DFT results

## e + WF5(SH) → F + WF4(SH)+ + 2e (dissociative ionization, gas phase)
ωB97M-V//ωB97X-D3(BJ) results
remark: not checked against measurements
thermodynamic threshold energy at 0 K: 12.99 eV

## gas-phase dissociative electron attachment e⁻ + NsBu2 → CH3CH2CH(CH3)N⁻ + CH3CHCH2CH3, parent molecule: di-sec-butylaminyl radical
PBE0-D3(BJ)//ωB97X-D3(BJ) results
remark: not checked against measurements
thermodynamic threshold energy at 0 K: 2.77 eV

## dissociative electron capture by gaseous TaCl2(OH) to give TaCl(OH)⁻ and atomic chlorine
r2SCAN-D4//ωB97X-D3(BJ) results
remark: not checked against measurements; a ground state's spin is unsure
thermodynamic threshold energy at 0 K: 4.17 eV

## e + SiFBr2 → F + SiBr2+ + 2e (dissociative ionization, gas phase)
PBE0-D3(BJ)//ωB97X-D3(BJ) results
remark: not checked against measurements
thermodynamic threshold energy at 0 K: 13.74 eV

## the gas-phase dissociative ionization e⁻ + MoFCl3 → MoFCl2 + Cl⁺ + 2 e⁻
PBE0-D3(BJ)//ωB97X-D3(BJ) results
remark: not checked against measurements
thermodynamic threshold energy at 0 K: 16.37 eV

## the gas-phase dissociative electron attachment e⁻ + Pd(allyl)H → PdH⁻ + allyl
B2GP-PLYP-D3(BJ)//ωB97X-D3(BJ) results
remark: not checked against measurements
thermodynamic threshold energy at 0 K: 1.05 eV

## electron-induced dipolar dissociation of gaseous GeOCl into Cl⁻ and GeO⁺
CCSD(T)//ωB97X-D3(BJ) results
remark: not checked against measurements
thermodynamic threshold energy at 0 K: 8.78 eV

## dissociative electron capture by gaseous RhBr(CO)3 to give Rh(CO)3⁻ and atomic bromine
B2GP-PLYP-D3(BJ)//ωB97X-D3(BJ) results
remark: not checked against measurements
thermodynamic threshold energy at 0 K: 0.48 eV

## dissociative electron capture by gaseous GeHI3 to give GeHI2⁻ and atomic iodine
PBE0-D3(BJ)//ωB97X-D3(BJ) results
remark: not checked against measurements
thermodynamic threshold energy at 0 K: -0.61 eV

## dissociative (e,2e) ionization of gas-phase WF(NH2) to NH2⁺ and neutral WF
B2GP-PLYP-D3(BJ)//ωB97X-D3(BJ) results
remark: not checked against measurements; a ground state's spin is unsure
thermodynamic threshold energy at 0 K: 15.70 eV

## process e⁻ + Si2H5 → SiH2 + SiH3⁻ (dissociative attachment, gas phase)
PBE0-D3(BJ)//ωB97X-D3(BJ) results
remark: not checked against measurements
thermodynamic threshold energy at 0 K: 1.29 eV

## gas-phase ion-pair formation e⁻ + HNsBu2 → CH3CHNHCH(CH3)CH2CH3⁺ + C2H5⁻ + e⁻, parent molecule: di-sec-butylamine
r2SCAN-D4//ωB97X-D3(BJ) results
remark: not checked against measurements
thermodynamic threshold energy at 0 K: 8.54 eV

## gas-phase dissociative ionization e⁻ + SiMe3(SMe) → SiMe3 + SMe⁺ + 2 e⁻
r2SCAN-D4//ωB97X-D3(BJ) results
remark: not checked against measurements
thermodynamic threshold energy at 0 K: 12.73 eV

## Rh⁻ + PF3 channel in DEA to Rh(PF3) in the gas phase
ωB97M-V//ωB97X-D3(BJ) results
remark: not checked against measurements; an atom's spin-orbit lowering may be too small
thermodynamic threshold energy at 0 K: 1.26 eV

## gas-phase ion-pair formation e⁻ + AsEt → As⁻ + C2H5⁺ + e⁻
CCSD(T)//ωB97X-D3(BJ) results
remark: not checked against measurements
thermodynamic threshold energy at 0 K: 9.52 eV

## the gas-phase ion-pair formation e⁻ + AlMe(iBu) → Al(iBu)⁺ + CH3⁻ + e⁻
PBE0-D3(BJ)//ωB97X-D3(BJ) results
remark: not checked against measurements
thermodynamic threshold energy at 0 K: 9.14 eV